DFT results

3C-SiC:NV⁻ (cap Sn/Ge/Ge, strain ε = (+1.6%, +0.4%, 0%)) was studied in PBE spin-spin tensor, where its zero-field splitting D equals 1441 MHz and its rhombic splitting E equals 153 MHz.